Calculated properties

amorphous Te₀.₆₈Si₀.₂In₀.₁₂
functional: r2SCAN+rVV10
remark: a learned potential made the glass
cv (harmonic, 500 K): 0.230 J/(g K)
cv (harmonic, 600 K): 0.231 J/(g K)